First-principles data

Calculations on the gas-phase reaction PtF5 → PtF4 + F with a collision-limit estimate on ωB97M(2)//PBE0-D3(BJ) with Lindemann falloff (remark: not checked against measurements; spin-orbit coupling is treated only roughly) yield a log10 of an upper bound on the rate constant in s⁻¹ (300 °C, in 100 Pa of N2) of 1.8.

With a collision-limit estimate on PBE0-D3(BJ) with Lindemann falloff, we obtain for the gas-phase reaction MoOCl → MoO + Cl (remark: not checked against measurements) a log10 of an upper bound on the rate constant in s⁻¹ (300 °C, in 100 Pa of N2) of -31.7.

With a collision-limit estimate on r2SCAN-D4//PBE0-D3(BJ) with Lindemann falloff, we obtain for the gas-phase reaction CH3CH2OH → CH2OH + CH3 (remark: not checked against measurements) a log10 of an upper bound on the rate constant in s⁻¹ (300 °C, in 100 Pa of N2) of -12.1.

Calculations on the gas-phase reaction Zr(CH3O)(MeCp)2(CH3) → Zr(CH3O)(MeCp)2 + CH3 with a collision-limit estimate on ωB97M-V//PBE0-D3(BJ) with Lindemann falloff (remark: not checked against measurements) yield a log10 of an upper bound on the rate constant in s⁻¹ (300 °C, in 100 Pa of N2) of -3.7.

With a collision-limit estimate on PBE0-D3(BJ) with Lindemann falloff, we obtain for the gas-phase reaction Al(N(CH3)2)2F → Al(N(CH3)2)2 + F (remark: not checked against measurements) a log10 of an upper bound on the rate constant in s⁻¹ (300 °C, in 100 Pa of N2) of -40.9.

With a collision-limit estimate on PBE0-D3(BJ) with Lindemann falloff, we obtain for the gas-phase reaction (CH3)2NNH2 → CH3NNH2 + CH3 (remark: not checked against measurements) a log10 of an upper bound on the rate constant in s⁻¹ (300 °C, in 100 Pa of N2) of -4.6.

Calculations on the gas-phase reaction Al(CH3CH(CH3)O)(N(CH3)2)2 → Al(N(CH3)2)2(CH3CHO) + CH3 with a collision-limit estimate on r2SCAN-D4//PBE0-D3(BJ) with Lindemann falloff (remark: not checked against measurements) yield a log10 of an upper bound on the rate constant in s⁻¹ (300 °C, in 100 Pa of N2) of -9.6.

With a collision-limit estimate on ωB97M-V//PBE0-D3(BJ) with Lindemann falloff, we obtain for the gas-phase reaction NHCHCHNH → NHCHCHN + H (remark: not checked against measurements) a log10 of an upper bound on the rate constant in s⁻¹ (300 °C, in 100 Pa of N2) of -17.6.

Calculations on the gas-phase reaction Al(N(CH3)2)2(dmap) → Al(N(CH3)2)(dmap) + N(CH3)2 (dmap: 1-dimethylamino-2-propoxide) with a collision-limit estimate on r2SCAN-D4//PBE0-D3(BJ) with Lindemann falloff (remark: not checked against measurements) yield a log10 of an upper bound on the rate constant in s⁻¹ (300 °C, in 100 Pa of N2) of -12.8.

Calculations on the gas-phase reaction CH3NCCH2 → CH2CN + CH3 with a collision-limit estimate on PBE0-D3(BJ) with Lindemann falloff (remark: not checked against measurements) yield a log10 of an upper bound on the rate constant in s⁻¹ (300 °C, in 100 Pa of N2) of -4.4.

Calculations on the gas-phase reaction SiH3OCH(CH3)2 → SiH2OCH(CH3)2 + H with a collision-limit estimate on r2SCAN-D4//PBE0-D3(BJ) with Lindemann falloff (remark: not checked against measurements) yield a log10 of an upper bound on the rate constant in s⁻¹ (300 °C, in 100 Pa of N2) of -16.5.

Calculations on the gas-phase reaction WO2I → WO2 + I with a collision-limit estimate on PBE0-D3(BJ) with Lindemann falloff (remark: not checked against measurements) yield a log10 of an upper bound on the rate constant in s⁻¹ (300 °C, in 100 Pa of N2) of -17.8.

Calculations on the gas-phase reaction BH2Br → BH2 + Br with a collision-limit estimate on ωB97M-V//PBE0-D3(BJ) with Lindemann falloff (remark: not checked against measurements) yield a log10 of an upper bound on the rate constant in s⁻¹ (300 °C, in 100 Pa of N2) of -28.3.

With a collision-limit estimate on ωB97M-V//PBE0-D3(BJ) with Lindemann falloff, we obtain for the gas-phase reaction HiPr-amd → CH3CH(CH3)NHC(CH3)NCHCH3 + CH3 (HiPr-amd: N,N'-diisopropylacetamidine) (remark: not checked against measurements) a log10 of an upper bound on the rate constant in s⁻¹ (300 °C, in 100 Pa of N2) of -9.4.

Calculations on the gas-phase reaction SiBr3I → SiBr3 + I with a collision-limit estimate on CCSD(T)//PBE0-D3(BJ) with Lindemann falloff (remark: not checked against measurements) yield a log10 of an upper bound on the rate constant in s⁻¹ (300 °C, in 100 Pa of N2) of -10.5.

With transition-state theory on ωB97M-V//PBE0-D3(BJ) with Lindemann falloff, we obtain for the gas-phase reaction Ni(acac)2 → Ni(acac)(CH3) + CH3C(O)CHCO (acac: acetylacetonate) (remark: this method missed its lab check on main-group rates; the saddle lies below the separated products; unsure, as CCSD(T) disagrees; spin-contaminated; a ground state's spin is unsure; a bond opens before this saddle, over an unknown barrier; the products need a change of spin) a log10 of an upper bound on the rate constant in s⁻¹ (300 °C, in 100 Pa of N2) of -6.0.

With a collision-limit estimate on PBE0-D3(BJ) with Lindemann falloff, we obtain for the gas-phase reaction MoOI3 → MoI3 + O (remark: not checked against measurements) a log10 of an upper bound on the rate constant in s⁻¹ (300 °C, in 100 Pa of N2) of -35.8.

Calculations on the gas-phase reaction PhEt → cyclo[C(CH2)CHCHCHCHCH] + CH3 (PhEt: ethylbenzene) with a collision-limit estimate on CCSD(T)//PBE0-D3(BJ) with Lindemann falloff (remark: not checked against measurements) yield a log10 of an upper bound on the rate constant in s⁻¹ (300 °C, in 100 Pa of N2) of -10.9.

With a collision-limit estimate on ωB97M(2)//PBE0-D3(BJ) with Lindemann falloff, we obtain for the gas-phase reaction SiH3OH → SiH2OH + H (remark: not checked against measurements) a log10 of an upper bound on the rate constant in s⁻¹ (300 °C, in 100 Pa of N2) of -19.6.

With a collision-limit estimate on ωB97M(2)//PBE0-D3(BJ) with Lindemann falloff, we obtain for the gas-phase reaction AlCp → Al + Cp (remark: not checked against measurements) a log10 of an upper bound on the rate constant in s⁻¹ (300 °C, in 100 Pa of N2) of -18.7.

Calculations on the gas-phase reaction Al(CH3CH(CH2)CH3)3 → Al(CH3CH(CH2)CH3)2 + CH3CH(CH2)CH3 with a collision-limit estimate on ωB97M(2)//PBE0-D3(BJ) with Lindemann falloff (remark: not checked against measurements) yield a log10 of an upper bound on the rate constant in s⁻¹ (300 °C, in 100 Pa of N2) of -9.3.

With transition-state theory on PBE0-D3(BJ) with Lindemann falloff, we obtain for the gas-phase reaction Pt(CH2CHCH2)2 → Pt + CH2CHCH2CH2CHCH2 (remark: the same calculation in ωB97M-V missed its lab check on main-group rates; the saddle lies below the separated products; spin-orbit coupling is treated only roughly; a ground state's spin is unsure; the products need a change of spin) a log10 of an upper bound on the rate constant in s⁻¹ (300 °C, in 100 Pa of N2) of -14.9.

With a collision-limit estimate on ωB97M-V//PBE0-D3(BJ) with Lindemann falloff, we obtain for the gas-phase reaction cyclo[C(CCH)CHCHCHCHCH] → cyclo[C(CCH)CHCCHCHCH] + H (remark: not checked against measurements) a log10 of an upper bound on the rate constant in s⁻¹ (300 °C, in 100 Pa of N2) of -26.1.

Calculations on the gas-phase reaction Sc(Me-amd)3 → Sc(Me-amd)2(CH3) + CH3NCNCH3 (Me-amd: N,N'-dimethylacetamidinate) with transition-state theory on r2SCAN-D4//PBE0-D3(BJ) with Lindemann falloff (remark: the same calculation in ωB97M-V missed its lab check on main-group rates; the saddle lies below the separated products; a bond opens before this saddle, over an unknown barrier) yield a log10 of an upper bound on the rate constant in s⁻¹ (300 °C, in 100 Pa of N2) of -7.7.